Computed values

| crystal | space group | theory | electron effective mass m* [m_0] |
|---|---|---|---|
| Al1 S4 Sr1 V1 | #125 | r²SCAN | 1.71 |